Calculated properties

Formula; Case; Functional; Remark; Result
step in which adsorbed CH3C(C)C(C)CH3 and adsorbed O react to give adsorbed CH3C(C)C(C)CH2 and adsorbed OH on Ru(10-11); -; harmonic transition-state theory on RPBE//rev-vdW-DF2; -; "log₁₀(k_1/s⁻¹), forward step, per site with θ = 1 for each adsorbed reactant, T = 200 °C 0.5; log₁₀(k_1/s⁻¹), forward step, per site with θ = 1 for each adsorbed reactant, T = 300 °C 2.6; log₁₀(k_1/s⁻¹), forward step, per site with θ = 1 for each adsorbed reactant, T = 400 °C 4.0; log10 of the reverse rate constant in s⁻¹ at 300 °C, per site at unit coverages 10.8"
the reaction CH3NH2* → CH3NH* + H* on Mo/N-terminated β-Mo2N(001); -; harmonic transition-state theory on rev-vdW-DF2; this method missed its lab check on barriers; "log10 of the forward rate constant in s⁻¹ at 200 °C 4.2; log10 of the forward rate constant in s⁻¹ at 300 °C 5.8; log10 of the forward rate constant in s⁻¹ at 400 °C 6.8; log10 of the reverse rate constant in s⁻¹ at 300 °C, per site at unit coverages 2.4; log10 of the reaction probability per incident gas molecule at 300 °C 0.0"
surface reaction AlI2(ads) + NiCl2(ads) → AlClI2(ads) + NiCl(ads) on Al/Ni-terminated NiAl(110); -; harmonic transition-state theory on r²SCAN+rVV10//rev-vdW-DF2; "the same calculation in rev-vdW-DF2 missed its lab check on barriers; further bonds break past the saddle"; "log₁₀(k_1/s⁻¹), forward step, per site with θ = 1 for each adsorbed reactant, T = 200 °C 7.4; log₁₀(k_1/s⁻¹), forward step, per site with θ = 1 for each adsorbed reactant, T = 300 °C 8.3; log₁₀(k_1/s⁻¹), forward step, per site with θ = 1 for each adsorbed reactant, T = 400 °C 9.0"
decomposition CH4* → CH3* + H* over Ni-terminated δ-Ni2Si(100), indexed with b < a < c; -; harmonic transition-state theory on r²SCAN+rVV10//rev-vdW-DF2; the same calculation in rev-vdW-DF2 missed its lab check on barriers; "log10 of the forward rate constant in s⁻¹ at 200 °C 4.1; log10 of the forward rate constant in s⁻¹ at 300 °C 5.5; log10 of the forward rate constant in s⁻¹ at 400 °C 6.4; log10 of the reverse rate constant in s⁻¹ at 300 °C, per site at unit coverages 8.4; log10 of the reaction probability per incident gas molecule at 300 °C -5.1"
the reaction CH3CH* → CH3* + CH* on Ru/Si-terminated CsCl-type RuSi(110); -; harmonic transition-state theory on r²SCAN+rVV10//rev-vdW-DF2; the same calculation in rev-vdW-DF2 missed its lab check on barriers; "log10 of the forward rate constant in s⁻¹ at 200 °C 0.6; log10 of the forward rate constant in s⁻¹ at 300 °C 2.8; log10 of the forward rate constant in s⁻¹ at 400 °C 4.3; log10 of the reverse rate constant in s⁻¹ at 300 °C, per site at unit coverages 4.9"
the reaction Rh(CH3)(CO)2* → Rh(CO)2* + CH3* on Rh(211); -; harmonic transition-state theory on optB88-vdW//rev-vdW-DF2; the same calculation in rev-vdW-DF2 missed its lab check on barriers; "log10 of the forward rate constant in s⁻¹ at 200 °C 12.7; log10 of the forward rate constant in s⁻¹ at 300 °C 12.8; log10 of the forward rate constant in s⁻¹ at 400 °C 12.8; log10 of the reverse rate constant in s⁻¹ at 300 °C, per site at unit coverages 10.4"
dissociation of adsorbed Ir(cyclo[CH2CHCHCHCHCH]) into Ir* and cyclo[CH2CHCHCHCHCH]* on Ir(211); -; harmonic transition-state theory on RPBE//rev-vdW-DF2; a lower path, on which other bonds change too, may exist; "log10 of the forward rate constant in s⁻¹ at 200 °C 2.0; log10 of the forward rate constant in s⁻¹ at 300 °C 3.9; log10 of the forward rate constant in s⁻¹ at 400 °C 5.3; log10 of the reverse rate constant in s⁻¹ at 300 °C, per site at unit coverages 4.5"
dissociation of CH3CH2CHC* into CH3CHCHC* and H* on the Si-terminated TiSi(210) surface (lattice parameters b < c < a); -; harmonic transition-state theory on r²SCAN+rVV10//rev-vdW-DF2; the same calculation in rev-vdW-DF2 missed its lab check on barriers; "log10 of the forward rate constant in s⁻¹ at 200 °C 9.7; log10 of the forward rate constant in s⁻¹ at 300 °C 10.2; log10 of the forward rate constant in s⁻¹ at 400 °C 10.5; log10 of the reverse rate constant in s⁻¹ at 300 °C, per site at unit coverages 9.3"
the reaction Ta(Cp)* → Ta* + (Cp)* on N-terminated ε-TaN(10-11); -; harmonic transition-state theory on r²SCAN+rVV10//rev-vdW-DF2; "the same calculation in rev-vdW-DF2 missed its lab check on barriers; the saddle has no imaginary mode on a rigid slab"; "log10 of the forward rate constant in s⁻¹ at 200 °C -20.4; log10 of the forward rate constant in s⁻¹ at 300 °C -14.8; log10 of the forward rate constant in s⁻¹ at 400 °C -10.8; log10 of the reverse rate constant in s⁻¹ at 300 °C, per site at unit coverages -2.6"
surface reaction HI* + O* → OH* + I* on the Si-terminated tetragonal WSi2(112) surface; -; harmonic transition-state theory on optB88-vdW//rev-vdW-DF2; "the same calculation in rev-vdW-DF2 missed its lab check on barriers; the surface itself rearranges"; "log₁₀(k_1/s⁻¹), forward step, per site with θ = 1 for each adsorbed reactant, T = 200 °C 12.2; log₁₀(k_1/s⁻¹), forward step, per site with θ = 1 for each adsorbed reactant, T = 300 °C 12.1; log₁₀(k_1/s⁻¹), forward step, per site with θ = 1 for each adsorbed reactant, T = 400 °C 12.1; log10 of the reverse rate constant in s⁻¹ at 300 °C, per site at unit coverages -1.6"
loss of one H atom from adsorbed CH3NH to the Mo(110) surface, leaving CH3N* and H*; -; harmonic transition-state theory on r²SCAN+rVV10//rev-vdW-DF2; the same calculation in rev-vdW-DF2 missed its lab check on barriers; "log10 of the forward rate constant in s⁻¹ at 200 °C 10.9; log10 of the forward rate constant in s⁻¹ at 300 °C 11.3; log10 of the forward rate constant in s⁻¹ at 400 °C 11.6; log10 of the reverse rate constant in s⁻¹ at 300 °C, per site at unit coverages 0.0"
reaction Co(iPr-dad)2* → Co(CH3CH(CH3)NCHCHNC(CH3)CH3)(iPr-dad)* + H* on Al/Co-terminated CoAl(110); iPr-dad: 1,4-diisopropyl-1,4-diazabutadiene; harmonic transition-state theory on optB88-vdW//rev-vdW-DF2; "the same calculation in rev-vdW-DF2 missed its lab check on barriers; the program warned about an electronic state"; "log10 of the forward rate constant in s⁻¹ at 200 °C 11.7; log10 of the forward rate constant in s⁻¹ at 300 °C 12.0; log10 of the forward rate constant in s⁻¹ at 400 °C 12.2; log10 of the reverse rate constant in s⁻¹ at 300 °C, per site at unit coverages -7.9; log10 of the reaction probability per incident gas molecule at 300 °C 0.0"
reaction Al(acac)Cl2* → Al(acac)Cl* + Cl* on Al-terminated θ-CuAl2(001); acac: acetylacetonate; harmonic transition-state theory on RPBE//rev-vdW-DF2; an adsorbate has partly split; "log10 of the forward rate constant in s⁻¹ at 200 °C 10.3; log10 of the forward rate constant in s⁻¹ at 300 °C 10.7; log10 of the forward rate constant in s⁻¹ at 400 °C 11.0"
loss of one H atom from adsorbed CHC to the Cu(111) surface, leaving C2* and H*; -; harmonic transition-state theory on rev-vdW-DF2; this method missed its lab check on barriers; "log10 of the forward rate constant in s⁻¹ at 200 °C -1.1; log10 of the forward rate constant in s⁻¹ at 300 °C 1.4; log10 of the forward rate constant in s⁻¹ at 400 °C 3.1; log10 of the reverse rate constant in s⁻¹ at 300 °C, per site at unit coverages 5.9"
I atom transfer from adsorbed SiCl2I to the Si-terminated NiSi2(111) surface, leaving SiCl2*; -; harmonic transition-state theory on r²SCAN+rVV10//rev-vdW-DF2; the same calculation in rev-vdW-DF2 missed its lab check on barriers; "log10 of the forward rate constant in s⁻¹ at 200 °C 3.8; log10 of the forward rate constant in s⁻¹ at 300 °C 5.3; log10 of the forward rate constant in s⁻¹ at 400 °C 6.4; log10 of the reverse rate constant in s⁻¹ at 300 °C, per site at unit coverages 5.2"
the reaction CH3OH* → CH2OH* + H* on Ni/Si-terminated NiSi(111); -; harmonic transition-state theory on r²SCAN+rVV10//rev-vdW-DF2; the same calculation in rev-vdW-DF2 missed its lab check on barriers; "log10 of the forward rate constant in s⁻¹ at 200 °C -3.0; log10 of the forward rate constant in s⁻¹ at 300 °C -0.2; log10 of the forward rate constant in s⁻¹ at 400 °C 1.8; log10 of the reverse rate constant in s⁻¹ at 300 °C, per site at unit coverages -4.5; log10 of the reaction probability per incident gas molecule at 300 °C -8.1"